Task: estimate the DFT (r2SCAN) result for Br substituting for S in Ag3SbS2Se2 (C2) (1 in 8).
Answer: calculated largest gap near E_F 0.838 eV and calculated HOMO-LUMO energy gap ΔE_HL 0.000 eV